When ordered AgI0.25Br0.5Cl0.25 (I-42m, tetragonal) is calculated with r2SCAN+rVV10 (remark: has imaginary modes), the most negative vibrational frequency of the lattice is -13 cm⁻¹, the highest phonon frequency ω_max is 202 cm⁻¹ and the maximum ωLO(Γ) is 202 cm⁻¹.